First-principles data

The (010) surface of RbNbS3 in Cmc21 (6.1 Å film) was studied in HSEsol, where its E_vac − E_VBM equals 5.21 eV.

The (100) surface of In3Ga2As2Sb3 in I-4m2 (4.4 Å film) was studied in r2SCAN+rVV10, where its E_vac − E_VBM equals 4.79 eV.

Within TM, the (010) CsLiCd3O4 surface in Cm (film thickness 7.5 Å) is found to have an E_vac − E_VBM of 4.62 eV.

A 2D sheet of InGaSTe in R3m (3 monolayers) was studied in DFT (LDA) (remark: doubtful), where its E_vac − E_VBM equals 6.11 eV.